Computed values

- Si$_{0.5}$Ge$_{0.5}$(100)-p(2×2) (clean, asymmetric-dimer model), surface Si atom (bonded to Si and Ge, and to O of the adsorbate; 0.7 Å below the adsorbate-free surface's top heavy atom) beside adsorbed atomic O, surface coverage 0.82 nm⁻²: r2SCAN ΔSCF on r2SCAN+rVV10 geometries (remark: one random arrangement of the alloy; a bond of the surface opens; less sure, as electrons probably drifted into a level that the hole pulls down) Si 2p3/2 core ionization energy (relative to the vacuum level of the surface with no adsorbate, calibrated using one experimental peak) 105.31 eV, XPS chemical shift of Si 2p3/2 from the substrate component 1.10 eV, Si 2p3/2 core-level shift from the substrate line (final-state part only) 0.13 eV
- SiHBr$_{3}$* → SiBr$_{3}$* + H* on the Si-terminated Mo$_{5}$Si$_{3}$(110) surface: optB88-vdW//rev-vdW-DF2 (remark: the same calculation in rev-vdW-DF2 missed its lab check; the saddle is mainly another motion than the bond's breaking) E$_{TS}$ − E$_{IS}$, with the adsorbed reactant as initial state 0.10 eV, transition-state energy relative to the gas-phase reactant -0.53 eV
- elementary step AlH$_{3}$I* → AlH$_{3}$* + I* on the Al/Cu-terminated η2-CuAl(001) surface, with cell axes ordered b < c < a: rev-vdW-DF2 r(Al···I) of the scissile bond in the transition structure 3.85 angstrom, magnitude of the imaginary frequency at the transition state in the rigid-slab approximation 3 1/cm, q$_{Bader}$(ads) at the TS -1.12 e, ZPE correction to E$_{a}$,fwd -0.04 eV
- SiH3(NMe2) adsorbed on InP(100)-(2×2), ending in P dimers with one H each, adsorbed without dissociation, 0.72/nm²: r2SCAN+rVV10 E$_{def}$(surface) 0.00 eV, adsorbate deformation energy 0.01 eV, interaction energy of the deformed adsorbate and surface -0.52 eV, non-local van der Waals contribution to the adsorption energy -0.31 eV